First-principles data

Q: What does rev-vdW-DF2 give for monoclinic FeTaTe3 [P21/m] (ferromagnetic (010) sheets with alternating magnetization)?
A: The density is 8.082 g/cm^3 and the nearest-neighbor distance averaged over all atoms is 2.657 Å.

Q: What does TM give for hexagonal BaCo3Cu2 [P6/mmm]?
A: The volume per atom is 15 Å³ per atom.

Task: estimate the r2SCAN result for hexagonal Mo4GaGeC2 [P-6m2] ([0001] axis strained by -4.5%, remaining dimensions unchanged).
Answer: mean density of states in a window of roughly ±0.2 eV centred on E_F 0.482 states/eV per atom, strain-induced change in total energy 29.34 meV/atom and uniaxial tensile stress (negative in compression) -15.88 GPa

Q: What does rev-vdW-DF2 give for triclinic Pb5SiO8 [P-1]?
A: The absorption edge at α = 10 μm⁻¹ is 2.352 eV, the reflectance R at λ = 589 nm is 27.77 %, the real part of the complex refractive index at 589 nm is 3.224, the extinction coefficient at 589 nm is 0.116, the real part of the complex refractive index at 193 nm is 1.718 and the extinction coefficient at 193 nm is 1.479.

Q: What does PBEsol give for RuPtRhAl [F-43m] (remark: doubtful: the average over energy may be far from the value at the Fermi level itself, and can even change the other way)?
A: The mean density of states in a window of roughly ±0.2 eV centred on E_F is 1.442 states/eV per atom.

Task: estimate the HLE17 result for WTeO6 [R-3].
Answer: absorption edge at α = 10 μm⁻¹ 2.604 eV, reflectance R at λ = 589 nm 23.29 %, real part of the complex refractive index at 589 nm 2.865, extinction coefficient at 589 nm 0.001, real part of the complex refractive index at 193 nm 1.018 and extinction coefficient at 193 nm 0.744

Q: What does M08-SO give for pyrochlore Bi2Sn2O7 (uniaxial [110] strain of +1%)?
A: The calculated lowest direct bandgap is 6.598 eV and the median optical transition energy is 10.29 eV.

Task: estimate the rev-vdW-DF2 result for orthorhombic SnMoS4 [Pmma] (under biaxial strain of +0.8% in the (010) plane).
Answer: cell length a 10.83 Å, b-axis lattice constant 3.387 Å, unit cell dimension c 6.619 Å, density 4.690 g/cm^3, nearest-neighbor distance averaged over all atoms 2.449 Å and min. S–1NN distance 2.366 Å

Q: What does HSE06 give for tetragonal YNbO4 [I41/a]?
A: The cell length a is 5.185 Å, the unit cell dimension c is 10.97 Å, the density is 5.535 g/cm^3 and the nearest-neighbor distance averaged over all atoms is 1.940 Å.
In experiments on YNbO4 (I41/a), a = 5.16, c = 10.91 Å (scheelite) and the density is 5.7 g/cm³ (fergusonite, tetragonal, natural mineral).

Q: What does PET-OMat-S (machine-learned potential) give for tetragonal U2Ru2Ga [P4/mbm]?
A: The ΔH_f is -0.3 eV/atom.

Task: estimate the LDA result for triclinic C4Br4S3 [P-1] (remark: doubtful).
Answer: conduction-band effective mass 1.44 m_0

Task: estimate the HSE06 result for BaSr2Hg4 [Immm] (-3% biaxial strain in the (001) plane).
Answer: volume per atom 33 Å³ per atom